We ran r²SCAN+rVV10//rev-vdW-DF2 on the reaction cyclo[CH(CH(CH3)2)CH2CH2CH(CH3)CH2CH2]* → cyclo[C(CH(CH3)2)CH2CH2CH(CH3)CH2CH2]* + H* on Ru(0001) (remark: not checked against measurements) and found that its energy change of the surface reaction, each species adsorbed on its own is 0.04 eV.